tetragonal TiSn₂SiO₈ (I4̄m2, no. 119) | PBE+U | mean atomic volume 11.8 Å³/atom